Calculated properties

Within HSE06 hybrid DFT, an O atom (bonded to 1 B at 1.35 Å and 1 Si at 1.67 Å with an angle of 136°; bonded to the added B; 0.3 Å into the Si from the Si/SiO2 interface at the channel's lower face) at a Si dangling bond (backed by two Si and one O) with B in place of the Si (charge 0; 1.0 Å into the Si from the Si/SiO2 interface at the channel's lower face) in a stack of La-doped HfO2/SiO2 bilayer on the Si(001) substrate (remark: one small model of the interface) is found to have an intrinsic-atomic-orbital (IAO) charge of O (ground state) of -0.62 e.
Ti(OH)3-NH2 dissolved in water (prior to attack on the bond marked by the dash) was studied in ωB97M-V/SMD//B3LYP-D4, where its Ti-N Wiberg bond order (bond to the leaving group) equals 0.42, its intrinsic atomic orbital charge on the central Ti equals 1.43 e, its intrinsic atomic orbital charge on the leaving N equals -0.80 e, its HOMO energy equals -11.092 eV and its LUMO energy (may be a diffuse state) equals 0.663 eV.
Interstitial Mo in Al8SbAs7 (space group F-43m) (an ordered alloy) was studied in HSE06 hybrid DFT (remark: a lower state may be missing; less sure for a partly filled d or f shell; a charge may not be stable; this method missed its lab check), where its transition level above valence band (+2/+1) equals 0.24 eV and its transition level below conduction band (+2/+1) equals 1.42 eV.
N2H4* dissociation to NH2NH* and H* on Rh(111) with 1.9 preadsorbed methylcyclopentadienyl groups per nm² (A = 1.57 nm²) was studied in rev-vdW-DF2 (remark: this method missed its lab check on clean surfaces' barriers), where its activation barrier from the adsorbed reactant equals 0.71 eV and its reverse activation barrier from the separately adsorbed products equals 1.12 eV.
thermal ALD of CoSi on Co/Si-terminated CoSi(100) from CoCp2, then SiHCl3, then H2 (doses: 10 Pa for 2 s then 100 Pa for 10 s then 100 Pa for 10 s, with 5 s purges) was studied in a mean-field microkinetic model on r²SCAN+rVV10//rev-vdW-DF2 (worse than guessing on published processes) (remark: this model missed its lab check; growth from the precursor alone may be false; the model has no sink for the precursor's carbon, so any that stays limits growth; no sign that the precursor is stable; some by-products' volatility is assumed; the slab's lower magnetic state isn't used), where its highest temperature of the ALD window (scanned from 50 to 400 °C) equals 400 °C.
Within r2SCAN meta-GGA, Zr migration by the vacancy mechanism in NbAl3 (space group I4/mmm) (on Al's site, paired with a vacancy of Al) is found to have a Bader charge of Zr (in the lowest state) of 0.92 e, a magnetic moment of Zr (in the lowest state) of 0 μB, a relaxation volume (in the lowest state) of 7.7 Å³, a shortest Zr-Nb distance (in the lowest state) of 2.81 Å and a shortest Zr-Al distance (in the lowest state) of 2.87 Å.
A substitutional nitrogen impurity at the oxygen site (N_O) in rhombohedral lanthanum aluminium oxide (charge +3, C1 symmetry, local vibrational mode: the 2nd highest of 3 found about its light atoms) was studied in RPBE at r²SCAN's lattice (remark: its lab check passed, but had no case like this), where its harmonic wavenumber equals 874 cm-1.
Within GGA-PBEsol, polar orthorhombic (Pca21) ZrO2 with Ba on 6.25% of the cation sites and Ta on 12.5% of the cation sites (0 GPa, Zr26Ta4Ba2O64 quasirandom supercell, single configuration, single domain, 1-axis on the long axis, 3-axis on the polarization vector as defined from cubic fluorite) (remark: not checked against measurements) is found to have an elastic constant C11 of 301 GPa, an elastic constant C22 of 320 GPa, an elastic constant C33 of 307 GPa, an elastic constant C23 of 108 GPa, an elastic constant C13 of 92 GPa and an elastic constant C12 of 121 GPa.
Within LDA on r²SCAN+rVV10 geometries, an MFM capacitor at V = 0 (film: Pca21 Hf0.5Zr0.5O2 (111), both electrodes: Ru (0001)) (6 cation planes thick, ordered alloy, hcp Ru strained to fit the film, abrupt single-domain model, polarization counted from cubic fluorite, with Mo in place of all the outermost cations and 1 O added for each outermost cation at its top interface, polarized away from the top interface) (remark: not checked against measurements) is found to have a shift of the top interface's electron barrier from the stoichiometric interface's of 0.62 eV.
An O atom (bonded to 4 Zn; 3.32 Å from the defect) at an O vacancy holding one H (charge +1; as H on metal; the missing O was bonded to 4 Zn; nearest metals Zn at 1.9 Å, Zn at 2.0 Å, Zn at 2.1 Å, Zn at 2.7 Å and Zn at 3.4 Å) in amorphous In-Zn mixed oxide with a molar In-to-Zn ratio of 1:3 was studied in LAK on r²SCAN geometries (remark: such values missed their lab check; a learned potential made the glass), where its quadrupole coupling C_Q of ¹⁷O equals -2.25 MHz.
Within r2SCAN meta-GGA, an In atom (neighbours O at 2.09, 2.15, 2.17 and 2.19 Å; nearest metal Zn at 2.97 Å; 2.38 Å from the defect) at an O vacancy holding one H (charge 0; as H on metal; the missing O was bonded to 1 In, 1 Ga and 2 Zn; nearest metals Ga at 1.8 Å, Zn at 1.9 Å, Zn at 2.2 Å, In at 2.4 Å and Zn at 3.4 Å) in a-InGaZnO4 cooled at a rate of 270 × 10¹² K/s (remark: not checked against measurements; a learned potential made the glass; it may ionize in a larger cell; this method's Ga and In couplings were 30 to 70% too small in two measured radicals; the isotropic part lacks core polarization; this form is never the stable one in HSE06) is found to have an isotropic ¹¹⁵In hyperfine coupling of 1450 MHz, a principal ¹¹⁵In hyperfine value (smallest in size) of 1410 MHz, a principal ¹¹⁵In hyperfine value (middle in size) of 1414 MHz and a principal ¹¹⁵In hyperfine value (largest in size) of 1527 MHz.
A pair made of a gallium substitutional and a platinum substitutional (Ga_Si–Pt_Si) in diamond cubic elemental silicon (space group No. 227) (charge 0, spin 1/2, about Cs symmetry, nucleus: Si with 4 Si at 2.35 to 2.36 Å, 5.88 Å from the atom with the most spin, mean of 2 alike) was studied in PBEsol on HSE06 geometries, where its net spin on the atom (in its Voronoi cell) equals 0.028 electrons.
Within r²SCAN on HSE06 geometries, Cl on O's site next to interstitial O in monoclinic ZrO2 (space group P21/c) (charge -2, spin 1/2, on the O site with 3 Zr at a mean 2.09 Å, about C1 symmetry, nucleus: Zr with 6 O at 2.11 to 2.28 Å and 1 Cl at 2.48 Å, with the most spin) is found to have a net spin on the atom (in its Voronoi cell) of 0.372 electrons.
A pair made of a substitutional aluminum impurity at the zirconium site and a substitutional nitrogen impurity at the oxygen site (Al_Zr–N_O) in hafnium zirconate (HfZrO4) (space group No. 7) (polar o-phase, (001) planes stacked Hf/Zr/Hf/Zr, q = -1, spin state S = 1/2, O site with a first shell of 1 Hf + 2 Zr at d_avg = 2.11 Å, local symmetry ~C1) was studied in PBEsol on HSE06 geometries, where its net spin on all the Al atoms equals 0.00 electrons, its net spin on all the Hf atoms equals 0.00 electrons, its net spin on all the N atoms equals 0.80 electrons, its net spin on all the O atoms equals 0.20 electrons and its net spin on all the Zr atoms equals 0.00 electrons.
Within r²SCAN+rVV10, an N atom (bonded to 2 C and Si) of intact adsorbed SiH3(NiPr2) on clean W(110) surface (θ = 0.88 nm⁻²) (remark: partly dissociated, with a bond stretched by over 18%; at best metastable, as a reacted form is lower) is found to have a bond length N-C of 1.48 Å, a bond length N-Si of 1.70 Å and a height above the adsorbate-free surface's top heavy atom of 3.6 Å.
Within ωB97M-V//ωB97X-D3(BJ), the gas-phase protolysis WH(CH3O)Cp2 + CH3OH → W(CH3O)2Cp2 + H2 (remark: this method missed its lab check on activation energies) is found to have an activation enthalpy at 298 K (from separated reactants, singlet path) of 207.2 kJ/mol.
gaseous Sn(SiH3)4 (name: tetrakis(silyl)tin) was studied in G0W0@ωB97X-D3(BJ)//ωB97X-D3(BJ), where its binding energy of occupied level 1 (counted from the highest, with levels of like energy grouped) equals 9.6 eV.
Within RPBE//r²SCAN+rVV10, the reaction H2O(g) → OH* + H* (dissociative adsorption; OH goes to the In atom and H to the P atom) at two top atoms that face each other across a trough (bare In and bare P) on bare (110) face of InP (simulation cell of area 1.47 nm²) (remark: r2SCAN+rVV10 missed its lab check on barriers) is found to have an activation barrier (from the adsorbed state) of 0.84 eV, a transition-state energy (relative to the separated reactants) of 0.36 eV and a reverse barrier of 0.19 eV.
Within r²SCAN-D4/SMD//B3LYP-D4, the aqueous cleavage of the Hf-O bond of Hf(OH)3-OHf(OH)3 (a cluster model of HfO2) by HO2⁻ (keeping its O-O bond) (3 further explicit waters, etchant at 1 mol/L, a path on which the metal first binds the new group) (remark: this method missed its lab check; in ωB97M-V/SMD it lies below a neighboring minimum, so is no barrier from that side; includes the metal's uptake of water; the metal may hold too few waters; forms with a further bridge, which can be much lower, were left out) is found to have a Gibbs energy of the third transition state relative to the separated reactants (H transfer, 25 °C) of -155.0 kJ/mol.
Within GGA-PBEsol, Be migration by the interstitial mechanism in BN (space group F-43m) (path: the lowest for long-range travel, charge +2) (remark: not checked against measurements) is found to have a lowest principal value of the saddle's elastic dipole less the ground state's orientation average (positive if it expands the crystal) of -4.5 eV, a middle principal value of the saddle's elastic dipole less the ground state's orientation average (positive if it expands the crystal) of 5.7 eV and a highest principal value of the saddle's elastic dipole less the ground state's orientation average (positive if it expands the crystal) of 5.7 eV.
A pair made of a substitutional tellurium impurity at the phosphorus site and a vacant gallium site (Te_P–Va_Ga) in cubic gallium monophosphide (charge +1, spin 3/2, about C3v symmetry, nucleus: Ga with 4 P at 2.35 to 2.36 Å, 2.35 Å from the atom with the most spin, mean of 6 alike) was studied in PBEsol on HSE06 geometries (remark: the ground state is unsure; not a gapped ground state in this method; the isotropic part lacks core polarization), where its isotropic ⁶⁹Ga hyperfine coupling a equals -13.8 MHz and its axial ⁶⁹Ga hyperfine coupling b (A∥ = a + 2b) equals 1.10 MHz.
an adlayer of Al(CH3) on Al/Cu-terminated η2-CuAl(001) (axes b < c < a) (1.23 nm² cell) was studied in rev-vdW-DF2 (remark: not checked against measurements; lies above a mixture of thinner and denser layers in rev-vdW-DF2), where its mean formation energy per adsorbate (4.1 per nm², against Al(s), CH4(g) and H2(g)) equals 0.03 eV.
polar orthorhombic (Pca21) Hf0.5Zr0.5O2 with Ca on 6.25% of the cation sites and compensating vacancies on 3.12% of the O sites ((001) film at 0% biaxial strain, one quasi-random Hf15Zr15Ca2O62 cell) was studied in HSE06 on r²SCAN+rVV10 geometries (remark: not checked against measurements), where its theoretical band gap (counting any defect levels) equals 5.09 eV.
Within HSE06 hybrid DFT, C on Si's site near the interface of nitrided SiO2 on the polar faces of 4H-SiC (5.6 Å into the amorphous SiO2 from interface 2, the C face, (000-1), of 4H-SiC against nitrided SiO2, at a site bonded to 4 O) (remark: one site in one model; shallow levels aren't counted) is found to have a stable charge across the gap of 4H-SiC of 0.00 e.